Calculated properties

LaAlSn₂ in Cmcm
functional: phonons alone in r2SCAN, at 300 K
electron MFP at 300 K from r²SCAN: 4.3 nm

RbScSe₄ in P4/nbm
functional: r2SCAN+rVV10
calculated Kane energy E_P of the lowest direct interband transition: 0.00 eV